cubic ScAl (Pm-3m, cubic), freestanding nanowire (growth direction [100], diameter 0.6 nm), 5 atoms per repeat, as Al3Sc2 by DFT (r2SCAN) -> bond deficit of the ideal cut normalised to the bulk bond count (r_cut = 3.51 Å) 49 %, undercoordinated atom fraction (as cut, before relaxation) 100 %
hexagonal Al3Ir (P63/mmc, hexagonal), freestanding nanowire (growth direction [10-10], diameter 0.56 nm), 12 atoms per repeat, as Al9Ir3 by DFT (r2SCAN) -> bond deficit of the ideal cut normalised to the bulk bond count (r_cut = 3.06 Å) 40 %, undercoordinated atom fraction (as cut, before relaxation) 92 %
Pt2Al3 (P-3m1), free-standing 1.18 nm diameter [2-1-10] nanowire, 29 atoms per repeat, as Al17Pt12 by DFT (r2SCAN) -> bond deficit of the ideal cut normalised to the bulk bond count (r_cut = 3.09 Å) 20 %, undercoordinated atom fraction (as cut, before relaxation) 69 %
cubic OsAl (Pm-3m, cubic), freestanding nanowire (growth direction [100], diameter 0.59 nm), 6 atoms per repeat, as Al3Os3 by DFT (r2SCAN) -> bond deficit of the ideal cut normalised to the bulk bond count (r_cut = 3.12 Å) 43 %, undercoordinated atom fraction (as cut, before relaxation) 100 %